DFT results

Crystal	Symmetry	System	Theory	Remark	Result
Ru₂IrSi₃	P4/mmm	-	DFT (PBEsol)	-	stiffness matrix element C33 405.6 GPa; stiffness matrix element C44 107.0 GPa; Poisson's ratio from the Hill-averaged bulk and shear moduli 0.393
Sr₈RuRh₃	Pm3̄m	-	DFT (PBEsol)	without LO-TO splitting	highest optical phonon frequency at Γ 149 cm^-1
Ge5Si2C	P3m1	-	hybrid DFT (HSE06)	-	density of states within about 0.2 eV of the Fermi energy 0.048 states/eV per atom
Hg2Zn4S3Se3	P3m1	+2% uniaxial strain along [0001]	DFT (PBEsol)	without LO-TO splitting	highest optical phonon frequency at Γ 320 cm^-1
HfZrSnC	P6₃mc	-	MACE-MPA-0 (machine-learned potential)	-	E_f -0.83 eV atom⁻¹
CsYIn₂I₅Br	P1	-	DFT (PBEsol)	-	mean atomic volume 45.5 A^3/atom
SrPbF6	R-3m	-	RPA@r²SCAN	-	E_f -2.76 eV atom⁻¹
TaCuAl	I4mm	-	MS1	-	E_f -0.21 eV atom⁻¹
Pb4Cd2S3Se3	C2/m	-	MACE-MPA-0 (machine-learned potential)	-	bulk elastic modulus 45 GPa
molybdenum trisulphide	Imma	biaxially strained by +1% in the (001) plane	CHGNet 0.3.0 (machine-learned potential)	without LO-TO splitting	highest optical phonon frequency at Γ 475 cm^-1
Sc₉NiPd₂	Immm	-	r²SCAN+rVV10	-	E_f -0.38 eV atom⁻¹
Ca2PtGaO6	R-3	-	r²SCAN-L	-	density of states within about 0.2 eV of the Fermi energy 0.538 states/eV per atom